| Crystal | System | Functional | Remark | Zn 1s BE shift (initial state only) vs. mean Zn BE of the defect-free film [eV] | Initial-state zinc 1s core-electron binding energy minus that of the same atom without the defect [eV] |
|---|---|---|---|---|---|
| non-crystalline InGaZnO$_{4}$ | Zn atom (bonded to 4 O; 2.91 Å from the defect) at interstitial H (charge -1; as H on metal; nearest metals Ga at 1.7 Å, Zn at 1.8 Å, Ga at 2.9 Å, Zn at 2.9 Å and Ga at 3.2 Å) | r2SCAN meta-GGA | not checked against measurements; a learned potential made the glass; usually not the lowest form at this charge; without the cell's charged background, about 0.2 eV higher per unit of positive charge; with the core hole its sign may differ | -0.11 | -0.03 |